We ran r²SCAN on a (100) slab of USbSe (#129) (8.2 Å film) and found that its surface energy is 0.8 J/m².
We ran r²SCAN+rVV10 on a (100) slab of CaCoNiGe2 (#119) (4.0 Å film) (remark: doubtful: it includes the strain energy of another functional's geometry) and found that its surface energy is 1.5 J/m².
We ran HSE12s on a (100) slab of TiTa2NbC4 (#119) (4.4 Å film) (remark: doubtful: it includes the strain energy of another functional's geometry) and found that its surface energy is 2.0 J/m².
We ran PET-OMat-S (machine-learned potential) on a (100) slab of NbCoGe (#62) (9.4 Å film) and found that its surface energy is 2.5 J/m².
When a (100) slab of LiCl2 (#2) (14.0 Å film) is calculated with GGA-PBEsol, the surface energy is 0.1 J/m².
We ran r²SCAN on a (010) slab of Ta2Nb7 (#12) (4.6 Å film) and found that its surface energy is 2.3 J/m².
We ran r²SCAN on a (100) slab of SrZnGa (#44) (4.6 Å film) and found that its surface energy is 0.8 J/m².
When a (101) slab of ordered Rb2S0.5Se0.5 (#123) (13.5 Å film) is calculated with r²SCAN, the surface energy is 0.2 J/m².
We ran HSE on the (110) surface of La5As4S (I4/mmm) (6.1 Å film) (remark: doubtful: it includes the strain energy of another functional's geometry) and found that its surface energy is 0.6 J/m².
We ran r²SCAN on a (100) slab of RhPt5 (#65) (5.8 Å film) and found that its surface energy is 2.1 J/m².
We ran SCAN+rVV10 on a (001) slab of BaPd4Ge4 (#87) (7.2 Å film) (remark: doubtful: it includes the strain energy of another functional's geometry) and found that its surface energy is 1.0 J/m².
We ran GGA-PBEsol on a (010) slab of InAlTe3 (#9) (6.4 Å film) and found that its surface energy is 0.3 J/m².
When a (100) slab of BaSr3Pd (#107) (6.0 Å film) is calculated with GGA-PBEsol, the surface energy is 0.4 J/m².
We ran HSE on a (100) slab of Ba6CaMg (#139) (15.9 Å film) (remark: doubtful: it includes the strain energy of another functional's geometry) and found that its surface energy is 0.3 J/m².
When the (001) surface of PdNi2B (Cmcm) (6.6 Å film) is calculated with optB88-vdW (remark: doubtful: it includes the strain energy of another functional's geometry), the surface energy is 2.3 J/m².
We ran r²SCAN+rVV10 on a (100) slab of LuFeO3 orthoferrite (5.5 Å film) (remark: doubtful: it includes the strain energy of another functional's geometry) and found that its surface energy is 1.6 J/m².
We ran PBEsol+SOC on a (100) slab of UOSe (#129) (3.8 Å film) and found that its surface energy is 0.6 J/m².
We ran r²SCAN on the (100) surface of Pb5Se2Te3 (Immm) (4.4 Å film) (remark: doubtful: the cells may differ in a second way, such as a distortion that only some of them made, so their differences needn't come from the stated change) and found that its surface energy is 0.2 J/m².
When a (010) slab of In2HfSiO7 (#8) (8.8 Å film) is calculated with r²SCAN, the surface energy is 1.1 J/m².
When a (100) slab of MoPd2 (#63) (8.2 Å film) is calculated with HSE (remark: doubtful: it includes the strain energy of another functional's geometry), the surface energy is 2.3 J/m².
We ran SevenNet-0 (machine-learned potential) on a (11-20) slab of Co2NiCu (#160) (4.9 Å film) and found that its surface energy is 2.1 J/m².
We ran HSE on a (0001) slab of PdAu8Zn6 (#148) (10.6 Å film) (remark: doubtful: it includes the strain energy of another functional's geometry) and found that its surface energy is 0.7 J/m².
When a (101) slab of AuGaSe2 (#84) (17.6 Å film) is calculated with r²SCAN, the surface energy is 0.3 J/m².
When a (11-20) slab of SrZnBiH (#156) (11.2 Å film) is calculated with r²SCAN+D4, the surface energy is 0.7 J/m².